First-principles data

Formula & Case & Method & Remark & Result \\
\hline
clean Si(100)-p(2×2) with buckled dimers & surface Si atom (bonded to H and 3 Si; 0.5 Å below the adsorbate-free surface's top heavy atom) beside reacted B2H6 (rearranged), adsorbate coverage of 0.85 per nm² & HSE06 ΔSCF on r²SCAN+rVV10 geometries & its lab check passed, but had no case like this; other products may be lower & BE(Si 2p3/2) relative to E_vac of the surface prior to adsorption (single-line experimental calibration) 104.96 eV; ΔBE(Si 2p3/2) vs. the substrate peak 0.67 eV \\
bare CoSi2(111), ending in a Si-Co-Si trilayer & surface Si atom (bonded to 3 Co and Si, and to C of the adsorbate; level with the adsorbate-free surface's top heavy atom; one of 2 alike) beside intact adsorbed C2H2, coverage 0.91 per nm² & RPBE ΔSCF on r²SCAN+rVV10 geometries & its lab check passed, but had no case like this & Si 2p3/2 binding energy (referenced to the Fermi level, calibrated to one measured line) 99.11 eV; ΔBE(Si 2p3/2) vs. the substrate peak -0.39 eV \\
pristine am-InGaZnO4 surface & Si atom (in ClH2Si; bonded to 2 H and Cl, and to O of the surface) of reacted SiH2Cl2 (split into ClH2Si (on O and Zn) and Cl (on Ga)), adsorbate coverage of 0.86 per nm² & PBEsol ΔSCF on r²SCAN+rVV10 geometries & its lab check passed, but had no case like this; one small patch, and a learned potential made the glass; other products may be lower & BE(Si 2p3/2) relative to E_vac of the surface prior to adsorption (single-line experimental calibration) 107.86 eV \\
bare Pnma-NiSi(010) (shortest cell edge along b) & surface Si atom (bonded to 4 Ni and Si, and to O of the adsorbate; level with the adsorbate-free surface's top heavy atom) beside intact adsorbed EtCOOH, adsorbate coverage of 0.89 per nm² & RPBE ΔSCF on r²SCAN+rVV10 geometries & its lab check passed, but had no case like this; the thin slab distorts; the surface is metastable, as it has a lower form; at best metastable, as a reacted form is lower; a bond of the surface opens & Si 2p3/2 binding energy (referenced to the Fermi level, calibrated to one measured line) 99.79 eV; ΔBE(Si 2p3/2) vs. the substrate peak 0.11 eV \\
pristine (001) facet of C54-type TiSi2 & surface Si atom (bonded to 2 Si and 3 Ti, and to 2 C of the adsorbate; 0.1 Å below the adsorbate-free surface's top heavy atom) beside intact adsorbed CoCp(CO)2, adsorbate coverage of 0.64 per nm² & PBEsol ΔSCF on r²SCAN+rVV10 geometries & its lab check passed, but had no case like this; the thin slab distorts; the surface is metastable, as it has a lower form; at best metastable, as a reacted form is lower; a bond of the surface opens & Si 2p3/2 binding energy (referenced to the Fermi level, calibrated to one measured line) 99.63 eV; ΔBE(Si 2p3/2) vs. the substrate peak 0.48 eV \\
dehydrated amorphous SiO2 surface exposing strained silicon atoms and bearing 1.4 free OH groups per square nanometer & surface Si atom (bonded to 4 O, and to Cl of the adsorbate; 1.5 Å below the adsorbate-free surface's top heavy atom) beside intact adsorbed AlMe2Cl, adsorbate coverage of 0.69 per nm² & r²SCAN ΔSCF on r²SCAN+rVV10 geometries & its lab check passed, but had no case like this; one small patch, and a learned potential made the glass; the surface is metastable, as it has a lower form; at best metastable, as a reacted form is lower & BE(Si 2p3/2) relative to E_vac of the surface prior to adsorption (single-line experimental calibration) 109.85 eV; ΔBE(Si 2p3/2) vs. the substrate peak 1.04 eV; Si 2p3/2 core-level shift excluding final-state screening, relative to the same line of the substrate 1.39 eV; final-state (screening) contribution to the Si 2p3/2 binding energy shift from the substrate line -0.35 eV \\
amorphous HfO2 with a surface OH density of 6.7 nm⁻² & Si atom (in Cl3Si; bonded to 3 Cl, and to O of the surface) of reacted SiCl4 (split into Cl3Si (on O) and Cl (on Hf)), adsorbate coverage of 0.84 per nm² & PBEsol ΔSCF on r²SCAN+rVV10 geometries & its lab check passed, but had no case like this; one small patch, and a learned potential made the glass; other products may be lower & BE(Si 2p3/2) relative to E_vac of the surface prior to adsorption (single-line experimental calibration) 107.77 eV \\
amorphous Si3N4 surface with 4.3 NH2 and 4.3 NH groups per nm² & Si atom (in F3Si; bonded to 3 F, and to N of the surface) of reacted SiF4 (split into F3Si (on N) and F (on Si)), adsorbate coverage of 0.86 per nm² & r²SCAN ΔSCF on r²SCAN+rVV10 geometries & its lab check passed, but had no case like this; one small patch, and a learned potential made the glass; the surface is metastable, as it has a lower form; other products may be lower & BE(Si 2p3/2) relative to E_vac of the surface prior to adsorption (single-line experimental calibration) 107.92 eV; ΔBE(Si 2p3/2) vs. the substrate peak 2.69 eV; Si 2p3/2 core-level shift excluding final-state screening, relative to the same line of the substrate 1.30 eV; final-state (screening) contribution to the Si 2p3/2 binding energy shift from the substrate line 1.39 eV \\